DFT results

## CsRbKIrBr6 in F-43m
r2SCAN results
remark: doubtful: the cell and its end members may not have kept one structure
energy relative to the composition-weighted average of Cs2KIrBr6 and Rb2KIrBr6 in their Fm-3m forms: 0.378 meV atom⁻¹